- MgGa2Te3Se [P1]: PBEsol average volume per atom 29.8 Å³/atom
- CaMg2P2O8 [R-3]: r2SCAN+D4 average volume per atom 10.5 Å³/atom
- triclinic Mg$_2$SnPbPAs$_3$ [P1, No. 1]: HISS average volume per atom 27.2 Å³/atom
- CaInO2Cl [C2/m]: r2SCAN average volume per atom 18.2 Å³/atom